Compound, Space group, Case, Theory, Result
rhombohedral Ba₂BiTaO₆, -, sheared by +2.4% between the [1-100] and [0001] axes, r²SCAN, energy relative to the unstrained structure 0.765 meV per atom; shearing stress (τ) 0.989 GPa
SnNb2O6, C2/c, +3% biaxial strain in the (001) plane, r²SCAN, theoretical lowest direct band-gap energy E_dir 2.176 eV
CaK₂Se₂, P-3m1, "(10-10) biaxial strain, ε = -0.8%", PBEsol, volume 30.3 Å³/atom
Co₆Al, R-3, -, r²SCAN, volume 11.3 Å³/atom
Fe₃PtPdNi₇, Pmmm, sheared by +5.4% between the [010] and [001] axes, SevenNet-l3i5 (machine-learned potential), energy relative to the unstrained structure 11.05 meV per atom; shearing stress (τ) 5.595 GPa
VFe₅S₈, Pm, at p = 20 GPa, HSEsol, theoretical bandgap energy 0.00 eV
Fe₂AuNi₄, Imm2, -, r²SCAN, net spin moment 1.25 μ_B/atom
Fe₃IrSi₄, R3, -, PBEsol+DMFT, largest paramagnetic-state d-shell local moment at long times 0.450 μ_B; largest unscreened (instantaneous) d-shell local moment 1.653 μ_B; mass enhancement factor 1.637